Calculated properties

Q: What does LDA give for Pt12CoNi2 [I4/m]?
A: The D(E) averaged from about 0.4 eV below to about 0.4 eV above E_F is 1.510 states/eV per atom, the spin polarization near the Fermi level is -17.20 % and the largest local magnetic moment (spin contribution) is 1.864 μB.

Task: estimate the vdW-DF-cx result for NbSe2 [P63/mmc] (+3% uniaxial strain along [1-100]).
Answer: D(E) averaged from about 0.4 eV below to about 0.4 eV above E_F 0.643 states/eV per atom

Q: What does r²SCAN give for CrBiTe2 [R-3m] (at 3 GPa)?
A: The D(E) averaged from about 0.4 eV below to about 0.4 eV above E_F is 0.294 states/eV per atom and the largest local magnetic moment (spin contribution) is 3.099 μB.

Q: What does LDA give for Mg2Sn5S5Se2 [R3m] (on the lattice of Mg2Pb5S5Se2)?
A: The D(E) averaged from about 0.4 eV below to about 0.4 eV above E_F is 0.062 states/eV per atom.

Q: What does optPBE-vdW give for Co6GaAl5 [Cmmm]?
A: The D(E) averaged from about 0.4 eV below to about 0.4 eV above E_F is 0.519 states/eV per atom.

Task: estimate the LDA result for Ni2Ge2TeSe [P21].
Answer: D(E) averaged from about 0.4 eV below to about 0.4 eV above E_F 0.350 states/eV per atom

Task: estimate the r²SCAN result for W2Fe3As [P63/mmc] (on the lattice of W2Fe3P).
Answer: D(E) averaged from about 0.4 eV below to about 0.4 eV above E_F 0.682 states/eV per atom, spin polarization near the Fermi level -14.37 % and largest local magnetic moment (spin contribution) 2.441 μB

Task: estimate the PBEsol result for LuAu2 [Cmmm] (on the lattice of UAu2).
Answer: D(E) averaged from about 0.4 eV below to about 0.4 eV above E_F 0.614 states/eV per atom

Task: estimate the HSE06 result for HfFe4Al8 [I4/mmm].
Answer: D(E) averaged from about 0.4 eV below to about 0.4 eV above E_F 0.312 states/eV per atom, spin polarization near the Fermi level -16.88 % and largest local magnetic moment (spin contribution) 2.423 μB

Task: estimate the r²SCAN result for SnSi6CGe6 [R3m].
Answer: D(E) averaged from about 0.4 eV below to about 0.4 eV above E_F 0.095 states/eV per atom

Task: estimate the r²SCAN result for Ag3AuIn8 [I4122] (remark: doubtful).
Answer: D(E) averaged from about 0.4 eV below to about 0.4 eV above E_F 0.344 states/eV per atom

Task: estimate the r²SCAN result for Cu2SnTe3 [Cc] (-1% uniaxial strain along [001]).
Answer: D(E) averaged from about 0.4 eV below to about 0.4 eV above E_F 0.181 states/eV per atom, strain-induced change in total energy 0.598 meV per atom and tension-positive uniaxial stress -0.618 GPa

Task: estimate the r2SCAN+rVV10 result for Ir2CoPdSi2 [P3m1] (-3% biaxial strain in the (0001) plane).
Answer: D(E) averaged from about 0.4 eV below to about 0.4 eV above E_F 0.501 states/eV per atom, spin polarization near the Fermi level -30.47 %, largest local magnetic moment (spin contribution) 1.719 μB, strain-induced change in total energy 28.08 meV per atom and average of the two in-plane principal stresses (tension taken as positive) -10.77 GPa

Q: What does rev-vdW-DF2 give for TaMo3Se8 [P-6m2] (+0.8% biaxial strain in the (0001) plane)?
A: The D(E) averaged from about 0.4 eV below to about 0.4 eV above E_F is 0.217 states/eV per atom, the strain-induced change in total energy is 1.646 meV per atom and the average of the two in-plane principal stresses (tension taken as positive) is 1.677 GPa.

Task: estimate the LDA result for InB2N2P [P3m1].
Answer: D(E) averaged from about 0.4 eV below to about 0.4 eV above E_F 0.049 states/eV per atom

Q: What does r²SCAN give for FeCo9Ni2 [P3m1]?
A: The D(E) averaged from about 0.4 eV below to about 0.4 eV above E_F is 0.744 states/eV per atom, the spin polarization near the Fermi level is -65.46 %, the C11 is 345.2 GPa, the C12 is 204.5 GPa, the C13 is 113.6 GPa and the C33 is 409.5 GPa.

Task: estimate the PBEsol result for Sc3SbTe2 [C2/c].
Answer: D(E) averaged from about 0.4 eV below to about 0.4 eV above E_F 0.607 states/eV per atom and total energy with respect to the Immm-ordered phase -0.717 meV per atom

Task: estimate the LAK result for TaNbWMo [P4/nmm].
Answer: D(E) averaged from about 0.4 eV below to about 0.4 eV above E_F 0.745 states/eV per atom

Task: estimate the r²SCAN result for YAu2Sn [Fm-3m].
Answer: D(E) averaged from about 0.4 eV below to about 0.4 eV above E_F 0.323 states/eV per atom

Task: estimate the optB86b-vdW result for Sc5NbRu8In2 [P2/m].
Answer: D(E) averaged from about 0.4 eV below to about 0.4 eV above E_F 0.789 states/eV per atom

Q: What does r²SCAN give for CoPd3Au2Sn8 [Pm]?
A: The D(E) averaged from about 0.4 eV below to about 0.4 eV above E_F is 0.384 states/eV per atom.

Task: estimate the PBEsol result for MgZrPd2 [I-4m2].
Answer: D(E) averaged from about 0.4 eV below to about 0.4 eV above E_F 0.723 states/eV per atom and total energy with respect to the P4/mmm-ordered phase 23.05 meV per atom

Task: estimate the LDA result for Nb2Re2S5Te3 [P3m1] (-1% biaxial strain in the (0001) plane).
Answer: D(E) averaged from about 0.4 eV below to about 0.4 eV above E_F 0.721 states/eV per atom

Q: What does LDA give for PbCu3O4 [Pc]?
A: The D(E) averaged from about 0.4 eV below to about 0.4 eV above E_F is 0.781 states/eV per atom and the largest local magnetic moment (spin contribution) is 0.002 μB.

Q: What does LDA give for Fe7Pt2Ni5 [P4/mmm]?
A: The D(E) averaged from about 0.4 eV below to about 0.4 eV above E_F is 0.985 states/eV per atom, the spin polarization near the Fermi level is -28.01 % and the largest local magnetic moment (spin contribution) is 2.531 μB.

Task: estimate the MS2 result for InSb4Se7 [P-3m1].
Answer: D(E) averaged from about 0.4 eV below to about 0.4 eV above E_F 0.246 states/eV per atom

Q: What does r²SCAN give for Ca4Pt4Si3Ge [R3]?
A: The D(E) averaged from about 0.4 eV below to about 0.4 eV above E_F is 0.254 states/eV per atom.

Task: estimate the MS0 result for Ag2Sb2MnSe6 [C2/m] (on the lattice of Ag2Sb2MnS6).
Answer: D(E) averaged from about 0.4 eV below to about 0.4 eV above E_F 0.326 states/eV per atom, spin polarization near the Fermi level 37.05 % and largest local magnetic moment (spin contribution) 4.103 μB

Q: What does HSE06 give for Ir2Ga5 [C2/c] (-3% uniaxial strain along [010], other dimensions held)?
A: The D(E) averaged from about 0.4 eV below to about 0.4 eV above E_F is 0.135 states/eV per atom, the strain-induced change in total energy is 11.21 meV per atom and the tension-positive uniaxial stress is -7.623 GPa.

Q: What does LDA give for Sn5SiGe6 [P3m1] (-3% biaxial strain in the (0001) plane)?
A: The D(E) averaged from about 0.4 eV below to about 0.4 eV above E_F is 0.095 states/eV per atom.

Task: estimate the optB88-vdW result for Pd5PtSn8 [P2/m] (+2.4% shear strain between [001] and [010]).
Answer: D(E) averaged from about 0.4 eV below to about 0.4 eV above E_F 0.368 states/eV per atom

Task: estimate the r²SCAN result for V3Mn5Co3Zn [P3m1] (remark: doubtful).
Answer: D(E) averaged from about 0.4 eV below to about 0.4 eV above E_F 0.940 states/eV per atom and largest local magnetic moment (spin contribution) 2.305 μB